Simulation summary

| formula | space group | system | theory | result | experiment |
|---|---|---|---|---|---|
| Mg$_{4}$SnSiO$_{8}$ | F$\bar{4}$3m | - | DFT (PBE) | lattice constant a 8.433 Å; density 4.120 g/cm³; mean distance to the nearest neighbour 1.887 Å; shortest distance from Sn to its first shell of neighbours 1.959 Å; longest distance from Sn to its first shell of neighbours 1.959 Å | - |
| CsGeClI$_{2}$ | Pmm2 | - | DFT (PBEsol) | lattice constant a 5.828 Å; lattice constant b 8.004 Å; lattice constant c 8.056 Å; density 4.372 g/cm³; mean distance to the nearest neighbour 2.899 Å | - |
| CsO3Cl | R3m | +0.75% biaxial strain in the (11-20) plane | DFT (PBE) | lattice constant a 6.511 Å; lattice constant c 8.950 Å; density 3.302 g/cm³; mean distance to the nearest neighbour 1.868 Å; shortest distance from Cl to its first shell of neighbours 1.510 Å; longest distance from Cl to its first shell of neighbours 1.511 Å | unstrained CsO3Cl (R3m): a = 6.424, c = 8.254 Å, density 3.568 g/cm³ |
| titanium tetrabromide (TiBr$_{4}$) | C2/c | - | r²SCAN+D3(BJ) | lattice constant a 12.28 Å; lattice constant b 7.539 Å; lattice constant c 6.319 Å; density 4.173 g/cm³; mean distance to the nearest neighbour 2.414 Å; β of the conventional cell 90.53 ° | TiBr4 (β, Pa-3): density 3.37 g/cm³ (298 K) |
| Zr$_{2}$HfCN$_{2}$ | I4/mmm | - | DFT (PBEsol) | lattice constant a 3.231 Å; lattice constant c 13.74 Å; density 9.282 g/cm³; mean distance to the nearest neighbour 2.276 Å | - |
| Mo2GaC MAX phase | P63/mmc | -2.4% uniaxial strain along [1-100] | DFT (PBEsol) | lattice constant a 2.981 Å; lattice constant c 13.24 Å; density 8.810 g/cm³; mean distance to the nearest neighbour 2.250 Å; shortest distance from Ga to its first shell of neighbours 2.734 Å; longest distance from Ga to its first shell of neighbours 3.036 Å | unstrained Mo2GaC (MAX phase, P63/mmc): a = 3.01, c = 13.18 Å; unstrained Mo2GaC (P63/mmc): density 8.79 g/cm³ (theoretical density from lattice parameters) |
| In$_{4}$GaSb$_{5}$ | Imm2 | - | DFT (r2SCAN) | lattice constant a 4.578 Å; lattice constant b 22.89 Å; lattice constant c 6.469 Å; density 5.574 g/cm³; mean distance to the nearest neighbour 2.768 Å; shortest distance from Ga to its first shell of neighbours 2.667 Å | - |
| NiCu$_{3}$ | Cmmm | P = 4.5 GPa | DFT (r2SCAN) | lattice constant a 2.647 Å; lattice constant b 4.063 Å; lattice constant c 8.142 Å; density 9.454 g/cm³; mean distance to the nearest neighbour 2.412 Å; shortest distance from Ni to its first shell of neighbours 2.408 Å | - |